{"formula": "ordered Hf0.5Zr0.5O2", "sg": "Pc", "case": "(Y(Zr)–V(O)) defect complex, polar orthorhombic phase, Hf and Zr in alternate (001) planes, charge 0, spin 1/2, on the O site with 1 Hf and 2 Zr at a mean 2.11 Å, about C1 symmetry, nucleus: Hf with 7 O at 2.04 to 2.27 Å, 3.52 Å from the atom with the most spin", "xc": "PBEsol on HSE06 geometries", "remark": "the isotropic part lacks core polarization", "Hf-177 isotropic HFCC [MHz]": 21.1, "axial part (A∥ − A_iso)/2 of the ¹⁷⁷Hf hyperfine tensor [MHz]": 0.63}
{"formula": "HfO2", "sg": "Pca21", "case": "(Mg(Hf)–Ta(Hf)) defect complex, charge -2, spin 1/2, about C1 symmetry, nucleus: Hf with 7 O at 2.04 to 2.23 Å, 3.45 Å from the atom with the most spin", "xc": "DD-PBE0 on HSE06 geometries", "remark": "hardly checked against measurements for such a metal; the electron may be partly the host's own; the isotropic part lacks core polarization", "Hf-177 isotropic HFCC [MHz]": 21.9, "axial part (A∥ − A_iso)/2 of the ¹⁷⁷Hf hyperfine tensor [MHz]": -0.46}